Calculated properties

Task: estimate the r²SCAN result for Hf2Ti5Al13 (space group P4/mmm).
Answer: bulk modulus 114 GPa

Q: What does r2SCAN+rVV10 give for SnAlInZnN₄ (space group Pc, No. 7)?
A: The bulk modulus is 166 GPa.

Task: estimate the r²SCAN result for TiDy₁₀Si₉O₃₄ (space group Cm, No. 8).
Answer: bulk modulus 146 GPa

Task: estimate the r²SCAN result for ZnMo₂ (space group P2₁/m, No. 11).
Answer: bulk modulus 198 GPa